DFT results

With r2SCAN+rVV10, we obtain for RbKMg2Sb2 [P4mm] a conduction-band effective mass parallel to the ab plane of 0.22 m_e and a c-axis electron effective mass of 1.4 m_e.
With DFT (r2SCAN), we obtain for MgZn2WO6 [R3] a conduction-band effective mass parallel to the ab plane of 1.3 m_e and a c-axis electron effective mass of 4.7 m_e.